Simulation summary

| compound | space group | case | functional | remark | result |
|---|---|---|---|---|---|
| ordered inverse spinel MgIn2O4 | P4_122 | (110)-oriented surface | r2SCAN | - | surface energy γ 1.15 J/m^2 |
| Sc3 Se2 Si1 | C2/c | - | r2SCAN+rVV10 | - | compression modulus 87 GPa |
| BaMg2GaAlN4 | P2/m | - | r2SCAN | - | compression modulus 132 GPa |
| C6 Ca1 Cu1 Na1 Si1 | P3m1 | - | r2SCAN | - | shear modulus G 57 GPa; elastic modulus 141 GPa |
| Ag3 Al2 O12 V3 | Ia-3d | - | r2SCAN | - | compression modulus 123 GPa |
| Au7 Pd3 | Cm | - | r2SCAN | - | net spin moment 0.00 μ_B/atom |
| La2Tm3Ru2 | P-1 | - | PBEsol | 4f moments left out | net spin moment 0.00 μ_B/atom |
| Cd3 Mg1 Te4 | Amm2 | - | r2SCAN+rVV10 | - | density 5.28 g cm⁻³; energy relative to the most stable decomposition products 2 meV atom⁻¹; cohesive energy (E_coh) 2.62 eV atom⁻¹ |